DFT results

At the r2SCAN meta-GGA level, Al₃Ta [No. 139] (D0_22, constant P = 8 GPa, tension ∥ [001], other stress components relaxed, stress and strain relative to the hydrostatically compressed cell) (remark: past the first instability in r2SCAN) shows a strain enthalpy (at 17.5% tensile strain) of 352.5 meV/atom, a strain enthalpy (at 20% tensile strain) of 438.9 meV/atom, a strain enthalpy (at 22.5% tensile strain) of 528.6 meV/atom, a strain enthalpy (at 25% tensile strain) of 620.5 meV/atom, a strain enthalpy (at 27.5% tensile strain) of 713.1 meV/atom and a strain enthalpy (at 30% tensile strain) of 805.3 meV/atom.
According to r2SCAN meta-GGA, ZrN [No. 225] (constant hydrostatic P = −2 GPa, tension ∥ [111], other σ_ij relaxed, σ and ε referenced to the state under P alone) (remark: past the first instability in r2SCAN) has a strain enthalpy (at 50% tensile strain) of 2180.1 meV/atom.